The initial uptake of Mo(CO)6 after the inhibitor benzotriazole (100 Pa; a full layer wherever it stays) on pristine Mo(110) compared to a-SiO2 with a surface OH density of 4.1 per nm² (precursor gas at 10 Pa) was studied in transition-state theory on r2SCAN+rVV10 (no better than guessing on published processes) (remark: this method missed its lab check on sticking probabilities; first steps on ideal surfaces, not a film's selectivity; one patch of a glass that a learned potential made; the limits are for a further step that takes 1 s or no time; the slab has a lower form; this approach missed its lab check on selectivity; uptake on Mo(110) is rough; uptake on SiO2 may be too low), where its lower bound on log10(r_uptake on Mo(110) / r_uptake on SiO2) at 350 °C equals 8.1 and its upper bound on log10 of the uptake-rate ratio, Mo(110) to SiO2, at 350 °C equals 10.3.